When the (110) face of Ag₂SiS₃ (Imm2) is calculated with r2SCAN+rVV10, the surface formation energy is 0.43 J/m².
We ran r²SCAN on Al2CTe (I-42d) and found that its bulk modulus K is 96 GPa.
We ran r2SCAN+rVV10 on CoSbS (P213) and found that its formation enthalpy is -0.39 eV atom⁻¹.
We ran r2SCAN+U on the (212) face of T-phase bismuth ferrite (remark: may be polar) and found that its surface formation energy is 0.86 J/m².
When ZnAl2GeN4 (I-42m) is calculated with r²SCAN, the high-frequency dielectric constant ε_∞ (r2SCAN) is 4.86.
We ran rev-vdW-DF2 on InC₃Te (P6̄) and found that its formation enthalpy is -0.10 eV atom⁻¹.
When LiGaAlAsTe2 (Cmc21) is calculated with r2SCAN+rVV10, the G is 17 GPa and the Young's modulus is 44 GPa.
We ran r²SCAN on Eu₂Cu₉In₈ intermetallic (R3̄m) and found that its mass per unit volume is 8.67 g/cm3, its energy relative to the most stable decomposition products is 54 meV/atom, its cohesive energy is 3.26 eV atom⁻¹ and its density of states at the Fermi level is 0.47 per eV per atom.